DFT results

r2SCAN run on cubic Co2MgS4 in Fd-3m, (111) facet, top layer a half-occupied layer of Co, then Mg finished: work function = 3.91 eV
HSE06 run on orthorhombic SmBr3 in Cmcm, (021) facet, top layer Br, then Sm, from the bulk band edges (remark: 4f levels left out) finished: ionization potential = 7.66 eV
CCSD(T) embedded in RPA+ run on La2O3, Li migration by the interstitial mechanism, hexagonal, charge +1 (remark: The lowest form's or the saddle's largest moves, in the smaller cell and then in HSE06, add up to over 0.8 Å, so HSE06's value is less sure; this method missed its lab check) finished: migration barrier (within the (0 0 1) plane) = 0.48 eV
r2SCAN run on (Ta0.25Sb0.75)2O5 in C2/c, randomly substituted solid solution finished: energy of formation = -1.84 eV per atom
r2SCAN run on CePt2B in P6222, (0001) surface, ending in half a plane of B over CePt2 finished: outer atoms move out from slab middle (B) = -0.79 Å
HSE06 run on Ge0.25Pt0.75O2 in P4_2/mnm, randomly substituted solid solution (remark: The cell didn't keep the structure that is given, since the atoms of one kind of site moved 0.22 Å together, so its values are those of a distorted form) finished: theoretical band gap = 2.47 eV
r2SCAN run on Pb3O4 in P42/mbc, (100) surface, ending in Pb (out of PbO2) over 2 O (out of PbO2) and Pb finished: theoretical gap at face = 1.52 eV
HSE06 run on tetragonal ZrO2 in P4_2/nmc, Mo_i finished: transition level above valence band (+3/+2) = 2.65 eV, transition level below conduction band (+3/+2) = 3.07 eV